Computed values

We ran HSE06 + one-dimensional multiphonon theory on interstitial Co in 4H-SiC (space group P63mc) (net spin 2 μB at charge +1 and 1 μB at charge 0, in a metastable form at charge 0) (remark: one charge is never the lowest (negative U); a lower electronic state was found; the carrier changes its orbital on the way; one vibration describes it poorly; such values missed their lab check badly, and real capture can be far faster) and found that its direct non-radiative multiphonon capture cross-section for holes at 300 K, defect initially in charge state 0 is 8e-24 cm², its direct non-radiative multiphonon capture cross-section for holes at 150 K, defect initially in charge state 0 is 2.7e-24 cm², its direct non-radiative multiphonon capture cross-section for holes at 450 K, defect initially in charge state 0 is 2.6e-23 cm², its hole capture coefficient C_p at 300 K by direct multiphonon capture, initial charge state 0 is 7.3e-17 cm³/s and its E_a(σ_p) near 300 K, q = 0 before capture is 0.06 eV. We ran HSE06+D3(BJ) on a non-bridging O bonded to one Al near the a-Al2O3/1L MoS2 interface (0.3 Å from interface 2 on the amorphous Al2O3 side) (remark: one site in one model; a nearby site is lower; a lower state of another sort isn't counted; includes a wider rearrangement of the stack; not converged with the cell's size; this method missed its lab check) and found that its CTL (+1/-1) referenced to the VBM of single-layer MoS2 is 1.56 eV, its transition level below conduction band of monolayer MoS2 (+1/-1) is 0.56 eV, its E_t − E_v (+1/-1), a-Al2O3 is 2.67 eV and its trap level (+1/-1) below E_C of a-Al2O3 is 2.76 eV. We ran r2SCAN with half a core hole on an O atom (of a hydroxyl; neighbours Ga at 1.88 Å (which has 4 O), Zn at 1.97 Å (4 O), Zn at 2.39 Å (5 O); H at 0.981 Å; 0.98 Å from the defect) at interstitial H (charge +1; as a hydroxyl; nearest metals Ga at 2.3 Å, Zn at 2.4 Å, Zn at 2.7 Å, Zn at 2.7 Å and Ga at 3.2 Å) in a-InGaZnO (In:Ga:Zn = 1:3:2) (spectral broadening 1 eV, measured ZnO peak used as the energy calibration standard) (remark: such values missed their lab check; a learned potential made the glass) and found that its E_onset (O K-edge, σ = 0.25 Mb) is 534.55 eV, its normalized first moment of the O K-edge XAS spectrum over 528–548 eV is 540.36 eV, its oxygen K-edge absorption peak energy (1st of 2 peaks) is 539.1 eV and its photon energy of O K-edge absorption peak 2 of 2 is 543.5 eV. We ran r2SCAN with semicore states on an O atom (bonded to 3 In and 1 Zn at 1.93 to 2.15 Å) in a-InGaZnO (In:Ga:Zn = 3:1:2) (melt-quench model no. 7, without defects) (remark: such values missed their lab check; a learned potential made the glass; the sign means little, as η is near 1) and found that its ¹⁷O NMR quadrupolar coupling parameter C_Q is 0.37 MHz. We ran r2SCAN on an extra Zn atom in ordinary-density amorphous SiO2 built by bond switching (q = +2, midgap Fermi level, mean over the most stable site in each supercell) (remark: not checked against measurements; the glass is a bond-switching model) and found that its heat of solution relative to bulk Zn is 2.96 eV and its E_sol (ref. free Zn atom) is 1.49 eV. We ran optB86b-vdW on r2SCAN geometries on Al migration by the vacancy mechanism in Ta2AlC (space group P63/mmc) (self-diffusion) (remark: not checked against measurements; activation energies built on it missed their lab check) and found that its migration barrier within the (001) plane is 0.65 eV. When the gas-phase reaction Hf(SiH3)(NMe2)3 → Hf(SiH3)(NMe2)2 + NMe2 is calculated with ωB97M(2)//PBE0-D3(BJ) (remark: not checked against measurements), the BDE at 298 K is 433.8 kJ mol⁻¹. When gaseous La(SH) (name: (sulfanyl)lanthanum) is calculated with CCSD(T)//ωB97X-D3(BJ) (remark: not checked against measurements; not a one-electron transition, so may not be a spectrum's first strong band), the vertical ionization energy is 5.70 eV. When a La_Ba center in tetragonal perovskite BaTiO3 (using elemental reference phases for the atomic chemical potentials) is calculated with HSE06 (remark: the perfect host is probably unstable at 0 K; a hybrid suits this metal reservoir poorly; not checked against measurements), the formation energy with the Fermi level at midgap is -2.64 eV, the most stable charge state with the Fermi level at midgap is 1 e and the formation energy (charge +1, Fermi level at VBM) is -4.33 eV. When Si (space group #227) (shear plane (001), shear direction [110], remaining stresses zero) is calculated with r2SCAN, the bond length d of the most stretched Si–Si pair at a shear strain of 0% is 2.356 Å, the bond length d of the most stretched Si–Si pair at a shear strain of 1.4% is 2.363 Å, the bond length d of the most stretched Si–Si pair at a shear strain of 3.5% is 2.375 Å, the bond length d of the most stretched Si–Si pair at a shear strain of 7% is 2.397 Å, the bond length d of the most stretched Si–Si pair at a shear strain of 10.5% is 2.419 Å and the bond length d of the most stretched Si–Si pair at a shear strain of 14% is 2.442 Å. When a N_i center in alpha-GeTe (space group #160) is calculated with DD-RSH-CAM (remark: a lower state may be missing; a further charge may be stable; this method missed its lab check), the maximum stable charge state, q_max is 0.00 e. We ran harmonic transition-state theory on RPBE//rev-vdW-DF2 on BF* dissociation to B* and F* on the Mo(321) surface and found that its log10 k_fwd (s⁻¹) at 200 °C is 5.4, its log10 k_fwd (s⁻¹) at 300 °C is 6.6, its log10 k_fwd (s⁻¹) at 400 °C is 7.5 and its log10 of the reverse rate constant in s⁻¹ at 300 °C, per site at unit coverages is 3.1. When adsorbed Ni(PF3) on Ni/Si-terminated NiSi(111) is calculated with rev-vdW-DF2, the nearest surface Si distance from adsorbate Ni is 2.25 Å, the d_min(Ni_ads-Ni_surf) is 2.47 Å, the internal Ni-P bond length of the adsorbate is 2.07 Å and the internal F-P bond length of the adsorbate is 1.58 Å. When ZrMoSi (space group #62) (r2SCAN-optimized geometry with lattice parameters b < a < c) is calculated with r2SCAN, the ⟨v_F⟩ is 3.96 ×10⁵ m/s. When Pca2₁ Hf0.5Zr0.5O2 with 6.25% La on cation sites, compensated by vacancies on 1.56% of O sites (lattice-matched to the polar phase's (001) plane under +2% biaxial strain, own minimum-energy orientation, cation disorder from a single Hf15Zr15La2O63 SQS) is calculated with r2SCAN+rVV10, the effective CN of O is 3.3 and the average bond length l_av of O is 2.148 Å. We ran HISS on a Li_Hf center in m-HfO2 (net magnetization 1 μB (q = -2), 0 μB (q = -3)) (remark: one charge is never the lowest (negative U); the host also self-traps holes; such values missed their lab check) and found that its vertical emission energy for recombination of a valence band hole with the defect in charge state -3 is 0.46 eV and its vertical excitation energy from the VBM to the defect level, initial charge state -2 is 3.66 eV. When a free-standing [10-10] nanowire (d = 0.99 nm) of TaN (space group #187) (36 atoms/cell, cell formula Ta18N18, 300 K, I ∥ wire axis) is calculated with PBEsol on rescaled r2SCAN geometries (remark: not checked against measurements; very sensitive to the Fermi level), the Sharvin conductance at a Fermi-level offset of -0.2 eV is 2.55 G₀, the Sharvin conductance at a Fermi-level offset of -0.1 eV is 3.00 G₀, the Sharvin conductance at a Fermi-level offset of +0.1 eV is 2.76 G₀ and the Sharvin conductance at a Fermi-level offset of +0.2 eV is 2.64 G₀. We ran ωB97M-V//ωB97X-D3(BJ) on the gas-phase dissociation Ge(allyl)Cl3⁺ → Ge(allyl)Cl2 + Cl⁺ (remark: not checked against measurements) and found that its 0 K dissociation energy is 7.68 eV. We ran CCSD(T)//PBE0-D3(BJ) on the gas-phase reaction Ru(MeCp)2 → Ru(MeCp) + MeCp (remark: not checked against measurements) and found that its BDE at 298 K is 604.5 kJ mol⁻¹. When one Cl atom on free-standing pristine monolayer 1H-WS2 is calculated with RPBE-D3(0) on r2SCAN+rVV10 geometries (remark: barely checked against measurements), the atomic binding energy at the strongest binding site (free-atom reference, exothermic positive) is 0.85 eV and the energy relative to ½ Cl2 (at its deepest site) is 0.45 eV. When an F atom (bonded to Ga of the surface; accepting an H bond from O) of reacted HF (split into F (on Ga) and H (on O)) on a-InGaZnO4 with OH coverage of 6.9 nm⁻² (at a coverage of 0.86/nm²) is calculated with HSE06 ΔSCF on r2SCAN+rVV10 geometries (remark: its lab check passed, but had no case like this; one small patch, and a learned potential made the glass; the surface is metastable, as it has a lower form; other products may be lower), the F 1s binding energy (referenced to the vacuum level of the adsorbate-free surface, calibrated to one measured line) is 689.18 eV. When the wet-etch step in which HF in water breaks the Ge-O bond of the GeO2 cluster model Ge(OH)3-OGeH3 (3 additional explicit water molecules, 1 M etchant, associative mechanism) is calculated with LC-ωPBE-D3(BJ)/SMD//B3LYP-D4 (remark: this method missed its lab check), the Gibbs free energy of the reactant complex relative to the separated reactants at 25 °C is 17.2 kJ mol⁻¹, the Gibbs free energy of the first transition state (Ge-F bond formation and 2 H transfers) relative to the separated reactants at 25 °C is 46.7 kJ mol⁻¹, the free-energy difference at 25 °C (first intermediate, an adduct, minus separated reactants) is 23.6 kJ mol⁻¹, the ΔG(IM2) relative to isolated reactants (adduct, T = 25 °C) is 13.5 kJ mol⁻¹, the Gibbs free energy change from the isolated reactants to transition state 3 (germanium–oxygen bond scission) at 25 °C is 29.8 kJ mol⁻¹ and the G(product complex) − G(separated reactants) at 25 °C is 21.7 kJ mol⁻¹. When the gas-phase reaction SiH3(NEt2) → SiH(NEt2) + H2 is calculated with ωB97M(2)//PBE0-D3(BJ), the enthalpy of reaction at 298 K is 145.7 kJ mol⁻¹. We ran detailed balance with unit sticking on rev-vdW-DF2 on SiHF3(ads) on NiSi2(111) with Si termination (remark: this method missed its lab check on binding energies) and found that its log10 k_des (s⁻¹) at 200 °C is 13.5, its log10 k_des (s⁻¹) at 300 °C is 13.7 and its log10 k_des (s⁻¹) at 400 °C is 13.8.